First-principles data

| Compound | Space group | Case | Theory | Remark | Surface energy [J/m^2] |
|---|---|---|---|---|---|
| Sr2AgAl | P21/m | (010) surface, 4.7 Å film | HSE06 | doubtful: it includes the strain energy of another functional's geometry | 0.58 |
| (010) strontium sulfite surface | P2<sub>1</sub>/m | 10.5 Å film | r2SCAN+D4 | doubtful: it includes the strain energy of another functional's geometry | 0.75 |
| HfGe | Cmcm | (110) surface, 10.4 Å film | r2SCAN | - | 2.18 |
| (110) InAgLaSr surface | F-43m | 5.5 Å film | r2SCAN | - | 0.61 |